crystal, space group, system, functional, result
CaC2-type barium peroxide, -, -, PBE0, calculated band gap 4.48 eV
Al2SiS, I-42d, -, r²SCAN, magnetic moment 0.00 μB per atom
hexagonal GaNiCe, P-62m, -, r²SCAN, formation energy -0.60 eV per atom
monoclinic Zn2MgTe3, Cc, -, TASK, calculated excess of the least direct gap over the band gap in TASK 0.00 eV
orthorhombic AlSc3O6, Cmc2_1, temperature: 300, HSE, lattice thermal conductivity along c at 300 K by the Boltzmann equation in HSE06 4.82 W/(m K)
monoclinic InHgCuTe3(51-2) surface, Cm, -, r²SCAN, surface energy 0.28 J/m²
hexagonal Rb3TeSe2, P-62m, -, "r2SCAN+rVV10, without spin-orbit coupling, at 300 K", density-of-states mass of the electrons 2.40 mₑ; density-of-states mass of the holes 4.88 mₑ
tetragonal In2CuAsTe2, I-4m2, -, r²SCAN, magnetic moment 0.00 μB per atom